DFT results

* F₃N (P3̄): HSE06 calculated lowest direct bandgap 8.82 eV
* BrCaCl₄K (Pnma): HSEsol net magnetization 0.00 Bohr magnetons per atom
* TcH8As4O16 (P-1): HSE06+D3 maximum local moment m_max 1.75 μ_B, volume magnetization μ0M 0.00 T, ferromagnetic stabilization energy relative to the lowest competing magnetic order -3 meV per magnetic atom
* CaSn4Te5 (I4/m): r2SCAN+rVV10 mean atomic volume 32.0 Å³/atom
* MgAs2Se4 (C2/m), (001) surface: r2SCAN ionization energy 5.47 eV
* KBa2CrNbReO9 (P3m1), double counting: fixed, bands: r2scan, kelvin: 600: r2SCAN+DMFT at 600 K with a fixed double counting (remark: sensitive to the assumed scattering) DMFT-calculated S²/ρ in the PM phase at 600 K 1.3 μW/(cm K²)
* As₂Se₅ (Ama2): at 0 K, r2SCAN+rVV10 maximum clamped Pockels coefficient r^S 8.66 pm/V, max. n³r^S 161.0 pm/V, clamped n³r/ε in the optimal direction (ε parallel to the applied field) 16.45 pm/V
* As₂Ge₃ (R3̄m): optB86b-vdW mean atomic volume 20.2 Å³/atom
* 2H-S₂V (P6₃/mmc): time-dependent r2SCAN position of the main maximum of −Im(1/ε) in TD-DFT 21.8 eV
* Cd₃Cu₉S₁₃Sb₃Sn (R3c): HSE06 calculated lowest direct bandgap 2.12 eV, volumetric mass density 4.97 g cm⁻³, formation energy ΔEcp relative to the most competing phases 2 meV atom⁻¹
* Li₂O₄Zn₃ (I4̄3m): HSE06 calculated lowest direct bandgap 3.26 eV
* CN₂V₄ (Cmmm): r2SCAN net magnetization 0.00 Bohr magnetons per atom
* Cs₂H₃Rb (P3̄m1): r2SCAN mean atomic volume 26.2 Å³/atom
* Sr2La3B24H4 (I4/mmm): r2SCAN net magnetization 0.00 Bohr magnetons per atom
* AgCl (P63/mmc): DD-r2SCANH with spin-orbit coupling DD-r²SCANH direct–fundamental gap difference Eg,dir − Eg 0.00 eV
* Ba₇O₆ (P3̄m1), spin-orbit: if heavy: isotropic Eliashberg theory in r2SCAN superconducting Tc within the isotropic approximation to Eliashberg theory 0.0 K
* ReB2-type B₂Os: HSE06+D3 ΔHf -0.26 eV per atom
* Cu₃Li₃Mg₁₅Ni₁₆O₃₈Ta (R3): r2SCAN+U maximum local moment m_max 1.68 μ_B, volume magnetization μ0M 0.02 T, ferromagnetic stabilization energy relative to the lowest competing magnetic order -86 meV per magnetic atom
* BiLuSe₂ (R3̄m), (011̄5) facet: r2SCAN+rVV10 (remark: perhaps lowered by a distortion) E_surf 0.41 J/m2
* O₈V₂W (Pmmn): r2SCAN+rVV10 G 56 GPa, tensile modulus 144 GPa
* AlAsO₄ (Cmmm), temperature: 300: Boltzmann equation in r2SCAN lattice thermal conductivity (κxx + κyy + κzz)/3 at 300 K in r2SCAN 49.0 W m-1 K-1, r2SCAN BTE phonon thermal conductivity κph in the direction of poorest heat conduction at 300 K 25.72 W m-1 K-1, ratio of κL in the most conductive direction to that in the least conductive at 300 K (Boltzmann transport, r²SCAN) 2.69, r2SCAN BTE mode-averaged phonon linewidth normalized by frequency at 300 K 0.78 %, relative coherence contribution to the lattice thermal conductivity at 300 K (BTE, r2SCAN) 0.70 %
* S₄Ta₃ (P6₃/m): r2SCAN, from the optical spectrum Drude plasma frequency 2.01 eV
* F₆MoTl₃ (R3̄): r2SCAN+U (remark: the magnetic order is undecided) maximum local moment m_max 1.76 μ_B, volume magnetization μ0M 0.18 T, ferromagnetic stabilization energy relative to the lowest competing magnetic order 0.0 meV per magnetic atom
* Hg₃Li₈Mg₄P₈Zn (P4̄): a fit to the RPA's screening (on r2SCAN's bands) screening parameter μ 1.18 Å⁻¹
* K₄S₂SeZn (P1̄), (011̄) facet: r2SCAN E_surf 0.23 J/m2
* Ba₃PbS₄ (Pm3̄m): DD-RSH-CAM with spin-orbit coupling calculated band gap 1.40 eV
* F₃PbTl (R3m): r2SCAN+rVV10 volumetric mass density 7.71 g cm⁻³, formation energy ΔEcp relative to the most competing phases 62 meV atom⁻¹, cohesive energy 3.87 eV per atom
* Pd₂PtZr (Cmcm): r2SCAN volumetric mass density 12.81 g cm⁻³, formation energy ΔEcp relative to the most competing phases -7 meV atom⁻¹, total density of states (TDOS) at EF 0.29 per eV per atom
* Ca₂N₅Ti₃ (R3̄m), double counting: following, bands: r2scan, kelvin: 600, wavelength: 5000: r2SCAN+DMFT at 600 K with no U on the anions energy gap of the paramagnetic phase in the DMFT optical-response calculation 0.0 eV, reflectivity at 5000 nm (DMFT) 81 %, DMFT absorption coefficient at 5000 nm 24.5 per μm, ∫σ_DMFT(ω)dω/∫σ_band(ω)dω for ħω below 0.5 eV 92 %, flat-surface solar absorptivity calculated by DMFT 67 %, DMFT-calculated visible light transmission (VLT) through a 10 nm metal layer 58 %
* LiAg3Sc4S8 (R-3m): r2SCAN ΔHf -1.55 eV per atom
* TcZr₈ (R3̄), spin-orbit: if heavy: r2SCAN ω_log (r2SCAN, with any SOC correction) 6.4 meV, defect-free London length λL calculated with r2SCAN, including the spin-orbit correction if any 101 nm, superconducting coherence length in the clean limit 10 nm, superconducting gap variation across the Fermi surface (r2SCAN, SOC-corrected where applicable) 21 %, λep⟨(ħω)²⟩ in r²SCAN, including any correction for spin–orbit coupling 209 meV²
* ordered Hf₀.₅Ti₀.₅O₂ (Pbcn): HSE06 calculated lowest direct bandgap 4.02 eV, calculated band gap in the presence of spin-orbit coupling 4.01 eV; vs expt.: Hf0.5Ti0.5O2 (orthorhombic, Pbcn): optical gap = 3.42 eV (nanostructure, nanocrystalline sputtered film, allowed indirect transition, optical transmission)